Computed values

When CdI2-type HfS2 is calculated with QSGW, the least direct gap by QSGW is 3.19 eV.